DFT results

Li2Se2Sr (P-3m1, No. 164), (11-20) facet, 12.9-Å-thick slab / TPSS / conduction band minimum below the vacuum level 1.81 eV
AsS6Sb3 (P2_1/m, No. 11), 2D form, 2L / HSEsol / conduction band minimum below the vacuum level 4.66 eV
PRuS (P2_1/c, No. 14), (100) facet, 16.0-Å-thick slab / DFT (r2SCAN) / conduction band minimum below the vacuum level 4.78 eV
Cs2F7Pa (C2/c, No. 15), (001) facet, 13.9-Å-thick slab / HISS / conduction band minimum below the vacuum level 2.74 eV
Ga2In2Se5Te (Cm, No. 8), 2D form, 1 ML / r²SCAN+D3(BJ) (remark: doubtful) / conduction band minimum below the vacuum level 5.08 eV
CsGaHg2Se4 (I222, No. 23), (010) facet, 12.4-Å-thick slab / DFT (LDA) / conduction band minimum below the vacuum level 3.79 eV
AuI7Pb2 (P-1, No. 2), (100) facet, 12.9-Å-thick slab / PBEsol+D3(BJ) / conduction band minimum below the vacuum level 4.81 eV
MoPtS6Sn (P312, No. 149), 2D form, 2L / DFT (r2SCAN) / conduction band minimum below the vacuum level 5.55 eV
BeCN2 (I-4m2, No. 119), (100) facet, 14.8-Å-thick slab / WC / conduction band minimum below the vacuum level 2.28 eV
Cd2Hg2MgTe5 (Imm2, No. 44), (010) facet, 4.6-Å-thick slab / optB88-vdW / conduction band minimum below the vacuum level 3.59 eV
BeS2Zn (Cm, No. 8), (010) facet, 3.6-Å-thick slab / DFT (r2SCAN) / conduction band minimum below the vacuum level 2.47 eV
Li9BiSb2 (Immm), (001) surface, 13.9 Å film / DFT (PBEsol) / conduction band minimum below the vacuum level 2.92 eV